Computed values

Calculations on polar orthorhombic ZrO2 (space group 29) with cation-site Ga at 6.25% and compensating O vacancies on 1.56% of the O sublattice ((001) epitaxial film, biaxial strain of -2%, alloy modelled by one Zr30Ga2O63 SQS, spatially uniform switching by oxygen transit through the metal planes, via Pbcm) with LDA (remark: the same calculation in r2SCAN+rVV10 missed its lab check; real films switch at far lower fields) yield an Ec,int from the path's maximum slope, forward direction of 14.2 MV/cm and an intrinsic coercive field from the maximum slope of the switching path, backward of 12.2 MV/cm.
With RPBE on rescaled r2SCAN geometries, we obtain for an unsupported nanowire of diameter 0.74 nm with its axis along [10-10], made of trigonal Ni2Al3 (space group P-3m1, #164) (longitudinal transport at 300 K, one 22-atom Al14Ni8 unit per period) (remark: not checked against measurements; partly reconstructed from the ideal cut; a lower structure may have been missed; gapped, so only thermal carriers conduct and the value is very unsure) a Sharvin conductance of 0.734 G₀, a Sharvin conductance per unit cross section GSh/A of 0.128 ×10¹⁵ S/m², a ballistic conductance per unit area normalised by its bulk value of 0.220 and a σ/σ_bulk (same constant τ) of 0.0668.
Calculations on perovskite-phase CaTiO3 with 1 lanthanum and 1 lithium co-substituted for calcium in every 8 formula units (lowest-energy configuration found, zero stress, space group Pm, pseudocubic axes a ≤ b ≤ c, single-domain response at 0 K and constant strain) with LDA (remark: the same calculation in r2SCAN+rVV10 missed its lab check; the perovskite cell's tilts and polarity may come from its cation order; the cell is polar, so this may be a frozen ferroelectric's response; r2SCAN+rVV10 overestimates undoped CaTiO3's permittivity) yield a mean zero-frequency dielectric permittivity ε(0) of 103, a static relative permittivity along the a axis of 108, a static relative permittivity along the b axis of 147 and a static dielectric constant along c of 54.9.
With LDA, we obtain for a bilayer of MoSSe (Se-Mo-S from the bottom) on MoSSe (S-Mo-Se from the bottom) sliding from AbA BcB to AbA CaC stacking (under a vertical pressure of 4 GPa, sites lettered from the bottom, anions in capitals) (remark: not checked against measurements) a line energy of a shear domain wall in the Frenkel-Kontorova model of 1.598 eV/nm, an EDW (tensile wall, FK model) of 2.555 eV/nm and a tensile domain wall width (Frenkel-Kontorova model) of 3.71 nm.
With HSE06, we obtain for the (Li(i)–N(O)) defect complex in ZnO (charge +1, spin 1/2, about Cs symmetry, nucleus: Zn with 3 O at 1.97 to 2.00 Å and 1 N at 1.98 Å, 1.98 Å from the atom with the most spin) a CQ(⁶⁷Zn) of 10.4 MHz, a quadrupolar asymmetry parameter ηQ of 0.08, a spin density integrated over the atom's Voronoi cell of 0.024 electrons, a Ns↑ − Ns↓ in the atom's PAW sphere of -0.002 electrons, an atomic p spin population ρp (PAW sphere) of 0.004 electrons and an atomic d spin population ρd (PAW sphere) of 0.023 electrons.
With r2SCAN molecular dynamics, we obtain for one impact of a neutral 25 eV Cl atom on Br-terminated Si(100)-(2×1) (one Br per dimer atom) (polar angle 0°, aim 0.1 Å from highest Si, trajectory clearing Br at 2.1 Å above the top by 0.77 Å and Si at the top by 0.10 Å, T_slab = 0 K, depth origin at the host's highest atom, positive downward) (remark: one trajectory, not a mean) a kinetic energy of the impinging particle at a simulation time of 0.8 fs of 25.29 eV, a kinetic energy of the impinging particle at a simulation time of 6.1 fs of 25.35 eV, a kinetic energy of the impinging particle at a simulation time of 11.5 fs of 25.34 eV, a kinetic energy of the impinging particle at a simulation time of 16.9 fs of 23.88 eV, a kinetic energy of the impinging particle at a simulation time of 22.9 fs of 12.97 eV and a kinetic energy of the impinging particle at a simulation time of 25.2 fs of 8.28 eV.
With DD-PBE0 on HSE06 geometries, we obtain for Tc on Al's site in alpha-Al2O3 (space group R-3c) (charge +1, spin 3/2, about C3 symmetry, nucleus: Al with 6 O at 1.82 to 2.05 Å, 2.72 Å from the atom with the most spin) an aluminum-27 nuclear quadrupole coupling eQV_zz/h of 6.19 MHz and a spin density integrated over the atom's Voronoi cell of 0.001 electrons.
Calculations on the (H(i)–Sc(Zr)) defect complex in monoclinic ZrO2 (charge -1, spin 1/2, about C1 symmetry, nucleus: Zr with 7 O at 2.04 to 2.29 Å, 3.39 Å from the atom with the most spin) with HSE06 (remark: hardly checked against measurements for such a metal; this charge is never the stable one; the orbital term is left out, and may be large; the isotropic part lacks core polarization) yield an anisotropic component (A∥ − A_iso)/2 of the ⁹¹Zr hyperfine tensor of -1.54 MHz.
Calculations on Al(CH3)3Br(a) → Al(CH3)3(a) + Br(a) on Al-terminated Al3Ta(110) predosed to a coverage of 8.6 C atoms/nm² (surface cell area 1.4 nm²) with RPBE//rev-vdW-DF2 (remark: the surface itself rearranges; the layer rearranges into a lower form than its reference; the layer has a lower arrangement that the search missed; counts from the reactant's rearranged layer; may include a further rebuilding of the surface) yield a transition-state energy relative to the adsorbed reactant of 0.94 eV.
Calculations on an O atom (bonded to 2 In and 1 Ga; 2.97 Å from the defect) at an O vacancy holding two H (charge +2; as one H on metal and a hydroxyl; the missing O was bonded to 2 In and 1 Ga; nearest metals Ga at 1.9 Å, In at 2.2 Å, In at 2.2 Å, In at 3.4 Å and In at 3.7 Å) in amorphous In-Ga oxide (In:Ga = 2:1) with r²SCAN (remark: not checked against measurements; a learned potential made the glass; without the cell's charged background, about 0.2 eV higher per unit of positive charge; with the core hole its sign may differ) yield an initial-state chemical shift of the O 1s binding energy from its mean in the defect-free film of -0.08 eV and an O 1s binding energy shift without final-state effects, relative to the same atom in the absence of the defect of 0.18 eV.
With r2SCAN+rVV10, we obtain for the ligand transfer Cl* + H(Me2amd) → Me2amd* + HCl (Me2amd = N,N'-dimethylacetamidinate), which hands Me2amd to a top La atom (originally bonded to 8 Cl) on (10-10) LaCl3 (1.96 nm² surface cell) (remark: this method missed its lab check on barriers; a lower path may exist) an activation energy from the adsorbed state of 1.87 eV, a TS energy relative to separated reactants of 0.38 eV, a reverse barrier height referenced to the adsorbed products of 0.04 eV and an overall barrier including desorption (largest rise from any state to a later one) of 2.03 eV.
With RPBE, we obtain for Ti diffusion along the Σ3 (110) twist grain boundary in bcc Mo (remark: the same calculation in r2SCAN missed its lab check) an activation energy for diffusion along [1-12] (including any defect formation energy) of 3.61 eV, an activation energy for diffusion along [1-1-1] (including any defect formation energy) of 3.36 eV, an activation energy in the easiest direction minus the bulk value of -0.73 eV and a Qgb − Qv + E_seg (minimum over directions, E_seg < 0 for segregation) of -0.58 eV.
Calculations on RhH(CO)4* → Rh(CO)4* + H* on Rh(111) precovered with 6.0 CO/nm² (surface cell area 1.01 nm²) with harmonic transition-state theory on r2SCAN+rVV10//rev-vdW-DF2 (remark: the same calculation in rev-vdW-DF2 missed its lab check on clean surfaces' barriers; the layer rearranges into a higher form than its reference, and a lower one may exist; any barrier to entering the layer is left out; the slab's lower magnetic state isn't used) yield a log10(reaction probability per collision from the gas) at 300 °C, site blocking by the layer ignored of 0.0.
Calculations on gaseous OsH (name: osmium monohydride) with binary-encounter-Bethe (BEB) theory on G0W0 levels//ωB97X-D3(BJ) (remark: not checked against measurements) yield a total electron impact ionisation cross-section at 50 eV of 8.03 Å², a total electron impact ionisation cross-section at 70 eV of 8.04 Å², a total electron impact ionisation cross-section at 100 eV of 7.57 Å², a total electron impact ionisation cross-section at 200 eV of 5.83 Å², a total electron impact ionisation cross-section at 500 eV of 3.37 Å² and a total electron impact ionisation cross-section at 1000 eV of 2.03 Å².
Calculations on the reactant complex of the gas-phase abstraction Pt(CH3)3Cp + F → Pt(CH2)(CH3)2Cp + HF (2S+1 = 2) with r2SCAN-D4//ωB97X-D3(BJ) (remark: not checked against measurements) yield an enthalpy minus the summed enthalpies of the isolated reactants, all at 298 K of -207.6 kJ/mol.
Calculations on the aqueous cleavage of the Si-H bond of Si(CH3)3-H (a cluster model of hydrogen-rich SiC or SiCO) by water (+3 explicit H2O, pure H2O, direct, no adduct) with DLPNO-CCSD(T)/CBS//B3LYP-D4 plus ωB97M-V/SMD solvation (remark: this method missed its lab check) yield a Gibbs free energy of activation ΔG‡ at 25 °C for the greatest climb from the reactants or any previously reached minimum of 186.5 kJ/mol and a log10 of the Eyring rate constant per bond (s⁻¹) in pure water at 25 °C of -19.9.
Calculations on 0.781 at.% V-substituted Ge (Fd-3m, impurity density 3.4×10²⁰ cm⁻³) (periodic charge-neutral doping, pristine r2SCAN lattice constants, SOC not included, using the L-valley conduction band edge) with LAK on r2SCAN geometries (remark: not checked against measurements) yield a Γ-valley energy relative to the conduction band minimum in the undoped host of 0.032 eV, a change in Γ-valley energy upon doping, measured from the conduction band edge of -0.002 eV and an Ec(0.81 ΓX) − E_CBM in the undoped host of 0.300 eV.
With rev-vdW-DF2, we obtain for subsurface P interstitial at the Al-terminated Al3Ti(110) surface (1.4 P atoms/nm², lowest-energy site 2.15–5 Å below the surface) (remark: metastable, as a structure with a displaced host atom lies over 1 eV lower) a lowest of the three P normal-mode frequencies in a rigid host of 277 cm^-1, a middle of the three vibrational frequencies of P (host atoms fixed) of 290 cm^-1 and a P vibrational frequency (highest of three modes, frozen lattice) of 334 cm^-1.
Calculations on a free-standing 0.87 nm diameter [110] nanowire of Co (space group Fm-3m) (14 atoms per repeat, 300 K, current along the wire) with PBEsol (remark: not checked against measurements; a lower magnetic state may have been missed) yield a G_ball (ΔEF = -0.2 eV) of 12.3 G₀, a G_ball (ΔEF = -0.1 eV) of 11.3 G₀, a G_ball (ΔEF = +0.1 eV) of 10.5 G₀ and a G_ball (ΔEF = +0.2 eV) of 11.9 G₀.
Calculations on Ca-doped antipolar orthorhombic Pbca HfO2 with 6.25% Ca on the cation sites and 3.12% charge-compensating O vacancies on the O sites (εxx = εyy = 0% referred to the polar phase's (001) plane, this phase's own lowest-energy orientation, one SQS realization, Hf30Ca2O62) with HSE06 on r2SCAN+rVV10 geometries (remark: not checked against measurements) yield a computed electronic band gap (counting any defect levels) of 5.28 eV.
With rev-vdW-DF2 with HSE06 band edges, we obtain for Sr(Zr) in HfZrO4 (space group P2_1, #4) (ordered alloy, chemical potentials referenced to the elemental phases) (remark: not checked against measurements) a defect formation energy with EF halfway between the VBM and CBM of 3.64 eV and a ground-state defect charge for EF − EV = Eg/2 of -2 e.
Calculations on the (Hf(Si)–Ge(Si)) defect complex in beta-Si3N4 (net spin moment: 1 μB for charge -1, 0 μB for charge -2, metastable defect configuration for charge -1) with HISS (remark: it has rearranged away from the named sites; one charge is never the lowest (negative U); this method missed its lab check) yield a (2-/-) charge transition level above the VBM of 3.59 eV and a (2-/-) charge transition level below the CBM of 3.04 eV.
With rev-vdW-DF2, we obtain for the reaction Ti(N(CH3)2)3Cp(g) + 1/2 Si2H6(g) → TiSi(s) + 3 CH3NCH2(g) + 5/2 C2H4(g) + 1/2 H2(g) (remark: this method missed its lab check, putting depositions too far uphill) a ZPE-uncorrected reaction energy (electronic energies only) of 4.03 eV, a Gibbs reaction energy at 200 °C, all gases at 1 bar each of 0.44 eV, a Gibbs reaction energy at 300 °C, all gases at 1 bar each of -0.26 eV and a Gibbs reaction energy at 400 °C, all gases at 1 bar each of -0.95 eV.
Calculations on an In atom (bonded to 5 O; 3.94 Å from the defect) at an O vacancy with one H 2.7 Å away (charge -1; as H on metal; the missing O was bonded to 3 In; the metals nearest to the vacant site are Ga at 1.6 Å, In at 2.1 Å, In at 2.1 Å, In at 2.2 Å and In at 3.9 Å) in amorphous In-Ga-Zn-O (In:Ga:Zn = 10:1:1) with r²SCAN (remark: not checked against measurements; a learned potential made the glass; it may ionize in a larger cell; metals trap two of the electrons, and in HSE06 such forms are almost never as stable as charge +1; without the cell's charged background, about 0.2 eV higher per unit of positive charge; with the core hole its sign may differ) yield an initial-state chemical shift of the In 1s binding energy from its mean in the defect-free film of 0.30 eV and an In 1s binding energy shift without final-state effects, relative to the same atom in the absence of the defect of -0.13 eV.
Calculations on an m-ZrO2 (-111) slab in vacuum (P21/c, 6 cation layers) (clean, 1 Y-for-Zr substitution and 1 H interstitial per surface cell of 44 Å², dopants in the outermost cation layer) with r2SCAN+rVV10 (remark: not checked against measurements; the k-mesh can miss a band edge) yield an IP (surface near the dopants) of 6.01 eV, an ionisation energy of the far face of 6.84 eV, an E_vac − E_CBM at the surface near the dopants of 2.12 eV, an EEA at the face opposite the dopant side of 2.96 eV and a computed electronic band gap (counting any surface states) of 3.88 eV.
With ωB97X-D3(BJ), we obtain for the gas-phase protolysis Pt(CH3)(NH2)(cod) + NH3 → Pt(NH2)2(cod) + CH4 (cod: 1,5-cyclooctadiene) a Pt–C bond distance (reacting bond, first reactant) of 2.05 angstrom, a Mayer bond order of the first reactant's reacting platinum–carbon bond of 0.91, a Hirshfeld atomic charge on platinum in reactant 1 of 0.41 e, a separation between the H and N atoms of the second reactant's reacting bond of 1.01 angstrom and a second-reactant Mayer bond order for the H–N bond that undergoes reaction of 1.00.
Calculations on the reaction Ru(CO)4(g) + Al(CH3)3(g) → RuAl(s) + 3/2 C2H6(g) + 4 CO(g) with optB88-vdW//rev-vdW-DF2 (remark: this method missed its lab check, putting depositions too far uphill) yield a ZPE-uncorrected reaction energy (electronic energies only) of -0.10 eV, a Gibbs reaction energy at 200 °C, all gases at 1 bar each of -2.04 eV, a Gibbs reaction energy at 300 °C, all gases at 1 bar each of -2.42 eV and a Gibbs reaction energy at 400 °C, all gases at 1 bar each of -2.80 eV.
Calculations on an ordered monolayer of the alcohol C18H38O (R-OH → RO* + ½ H2, R = octadecyl) on clean iridium (111) surface (Γ = 4.49 molecules nm⁻², 2/cell) with r2SCAN+rVV10 on rev-vdW-DF2 geometries (remark: not checked against measurements; a thicker slab probably binds a little more strongly) yield a grafting energy per molecule from the vapour onto the ungrafted surface (favourable when negative) of -1.59 eV.
With HSE06 on r2SCAN+rVV10 geometries, we obtain for Mg-Ta codoped zincblende GaN with 8.33% and 4.17% of the cations replaced, respectively (fully relaxed, single Ga42Mg4Ta2N48 SQS) (remark: not checked against measurements) a total energy relative to the wurtzite structure of 59.9 meV per formula unit.
Calculations on Pd(Al) in AlN (N↑ − N↓ equivalent to 1 μB at q = +2 and 2 μB at q = +1) with r²SCAN (remark: one charge would lose its carrier to a band; such barriers missed their lab check, and real ones can be far lower) yield a classical thermal barrier for hole capture from the 1D configuration-coordinate model, starting charge state +1 of 0.18 eV and a Marcus barrier for hole capture in charge state +1 of 0.18 eV.
With LDA, we obtain for Y/Mo co-doped orthorhombic Pbcn HfO2 with 6.25% Y and 3.12% Mo on the cation sites (fully relaxed, single Hf29Y2MoO64 SQS) (remark: not checked against measurements) a computed electronic band gap (counting any defect levels) of 2.42 eV.
Calculations on near-interfacial V_O defect with one H atom added, a-HfO2 on a-SiO2, model #2 (a-HfO2 side of interface 1, d = 0.3 Å) with TASK (remark: one site in one model; a metastable level in HSE06; the glass itself may hold the carrier; the same calculation in HSE06 missed its lab check) yield a defect level (+1/0) above EV of a-HfO2 of 4.59 eV.